Simulation summary

## Pa$_2$Sc$_6$C$_7$ (space group Fm$\bar{3}$m)
r²SCAN results
remark: the magnetic order is undecided
net moment: 0.1 μB/atom

## Mn$_2$Fe$_3$Ga$_3$ (space group Pmmm)
r²SCAN results
net moment: 1.7 μB/atom

## Ba$_3$O(TeO$_3$)$_2$ (space group C2/c)
r²SCAN results
net moment: 0.0 μB/atom

## LiOH·H2O (space group Pm)
r²SCAN+D4 results
net moment: 0.0 μB/atom

## Tl$_2$LaSb$_4$O$_{12}$Cl (space group R$\bar{3}$)
r²SCAN+rVV10 results
net moment: 0.0 μB/atom

## SnH$_6$C$_2$P$_2$O$_6$ (space group P6$_3$)
r²SCAN+rVV10 results
net moment: 0.0 μB/atom

## Na$_7$TlCl$_8$ (space group P4/mmm)
r²SCAN+rVV10 results
net moment: 0.0 μB/atom

## LaScZr$_2$S$_6$ (space group C2/m)
r²SCAN results
net moment: 0.0 μB/atom

## C15 TiCr$_2$
r²SCAN results
net moment: 0.0 μB/atom

## Ho$_5$Tm$_3$Os$_2$Al$_2$ (space group F$\bar{4}$3m)
r²SCAN results
remark: 4f moments left out
net moment: 0.0 μB/atom

## Mo3N (space group Amm2)
r²SCAN results
net moment: 0.0 μB/atom

## CaTcSiO$_5$ (space group C2/c)
r²SCAN results
net moment: 0.0 μB/atom

## FeRh$_2$Pd (space group P4/mmm)
r²SCAN results
net moment: 1.1 μB/atom

## Heusler Ni$_2$HfAl
r²SCAN results
net moment: 0.0 μB/atom

## LaV$_2$CP$_2$ (space group P4/mmm)
r²SCAN results
net moment: 0.0 μB/atom

## W$_3$Te$_2$Se$_4$ (space group Cmcm)
r²SCAN+rVV10 results
net moment: 0.0 μB/atom